BaLaFeTaO6 (Cm, no. 8) was studied in SevenNet-0 (machine-learned potential), where its lowest optical phonon at the zone centre (negative if imaginary) equals -60.93 cm⁻¹.
Within GGA-PBEsol, NbWGe2Si2 (C2/m, no. 12) (at 2.5 GPa) is found to have a volume of 14.4 Å³/atom.
BaLaTi2N5 (P4/mmm, no. 123) (+0.5% uniaxial strain along [001]) was studied in GGA-PBEsol, where its reflectance at 589 nm equals 28.63 %, its refractive index at 589 nm equals 2.937, its extinction coefficient at 589 nm equals 0.981, its refractive index at 193 nm equals 2.016 and its extinction coefficient at 193 nm equals 1.217.
Mg2ScNi9 (R-3m, no. 166) was studied in PET-OMat-S (machine-learned potential), where its elastic constant C44 equals 59.34 GPa, its Poisson's ratio (Hill average) equals 0.298, its longitudinal speed of sound in a polycrystal equals 5.890 km/s, its transverse speed of sound in a polycrystal equals 3.157 km/s and its elastic Debye temperature equals 447.9 K.
HfSn3O8 (C2/m) was studied in GGA-PBEsol, where its energy of formation equals -2.22 eV/atom.
Within r²SCAN, chalcopyrite magnesium silicon diphosphide (-4.5% uniaxial strain along [110], other dimensions held) is found to have a hole mass (harmonic mean over directions) of 0.391 m_e, an energy relative to the unstrained cell of 18.84 meV/atom and a uniaxial stress, positive in tension of -6.539 GPa.
In3GaSe4 (P3m1) was studied in rev-vdW-DF2 (remark: doubtful: the gap is so narrow that the bands may be crossed or inverted), where its computed band gap equals 0.13 eV.
Within r²SCAN, Al7P2As3Bi2 (R3m, no. 160) (remark: doubtful: the gap is so narrow that the bands may be crossed or inverted) is found to have a computed smallest direct gap of 0.237 eV.
A freestanding sheet of MgCl2 (anhydrous magnesium chloride) (+1% biaxial strain in its plane) was studied in HSE, where its mean distance to the nearest neighbour equals 2.514 Å, its height between the outermost atoms equals 2.692 Å, its shortest distance from Cl to its first shell of neighbours equals 2.514 Å and its longest distance from Cl to its first shell of neighbours equals 2.514 Å.
Sr3Sb2O8 (R-3m, no. 166) was studied in HSE, where its density equals 5.074 g/cm³, its mean distance to the nearest neighbour equals 2.003 Å, its lattice constant a equals 5.976 Å, its lattice constant c equals 20.14 Å and its mean distance from the Sb site to its 4 nearest neighbours equals 1.873 Å.
CdHg5S2Te4 (P3m1) was studied in Stillinger-Weber (force field), where its volume equals 30.6 Å³/atom.
C18H8N4O2 (C2/m, no. 12) (at 1 GPa) was studied in r2SCAN+D3(BJ), where its lowest optical phonon at the zone centre (negative if imaginary) equals 61.36 cm⁻¹.
Within SevenNet-0 (machine-learned potential), HfNbO4 (Pc) is found to have a shear modulus (Hill average) of 73.34 GPa, a Young's modulus (Hill average) of 193.9 GPa, a Poisson's ratio (Hill average) of 0.322, a longitudinal speed of sound in a polycrystal of 5.794 km/s, a transverse speed of sound in a polycrystal of 2.969 km/s and an elastic Debye temperature of 443.1 K.
TaPb2 (Fddd) (+2% uniaxial strain along [010]) was studied in r²SCAN, where its longest distance from Pb to its first shell of neighbours equals 3.767 Å and its mean transverse strain equals -0.665 %.
PbSrAsBr (R3m, no. 160) (on the lattice of PbSrPBr) was studied in HSE, where its computed band gap equals 1.87 eV.
Within PBEsol+DMFT, MnFe3 (Pmma, no. 51) is found to have a largest lasting moment of a d shell in the paramagnet of 1.627 μB and a largest instantaneous moment of a d shell of 2.467 μB.